Simulation summary

At the r²SCAN level, NbCu3BaO5 (I4mm, no. 107) shows a density of 5.09 g/cm³, an energy above competing phases of 292 meV/atom, a cohesive energy of 5.13 eV/atom and a states at Fermi level of 0.15 per eV per atom.
At the r²SCAN level, Ag5GeVO7 (P2_1, no. 4) shows a density of 6.30 g/cm³.
According to r²SCAN, ZrGa2O3 (P2_1/c, no. 14) has a density of 5.48 g/cm³, an energy above competing phases of 82 meV/atom, a cohesive energy of 5.69 eV/atom and a states at Fermi level of 0.04 per eV per atom.
According to r²SCAN, rubidium metaphosphate (RbPO3) (Immm, no. 71) has a density of 2.91 g/cm³, an energy above competing phases of 127 meV/atom and a cohesive energy of 4.85 eV/atom.